Pd7Ni5(100) (No. 12) (d_slab = 5.4 Å) was studied in GGA-PBEsol, where its WF equals 5.06 eV.
Within r²SCAN, Ga-site Hg (site 2 of 4) in CdGa4P4S (No. 8) (substituted fraction x = 1/12) is found to have a calculated largest energy gap near the Fermi level of 1.296 eV and a calculated gap between the highest occupied and lowest unoccupied levels of 0.000 eV.